Computed values

[PET-OMat-S (machine-learned potential)] Sn2Si5C in Cmm2: bulk modulus = 81 GPa
[PBEsol] LuBS3 in C2/m: bulk modulus = 84 GPa
[HISS] LaZnSi in P63/mmc: bulk modulus = 83 GPa
[HSE06] RhCuAl2 in Fm-3m: bulk modulus = 167 GPa
[PBEsol] Ta2SbAsO10 in P-4: bulk modulus = 69 GPa
[PET-MAD-S 1.6 (machine-learned potential)] Ga2Al4P3As3 in P3m1: bulk modulus = 74 GPa
[HSE06] Ta5Pt in Cmmm: bulk modulus = 226 GPa
[PBEsol] Ti3Ru2PtFe3Al3 in Imm2: bulk modulus = 215 GPa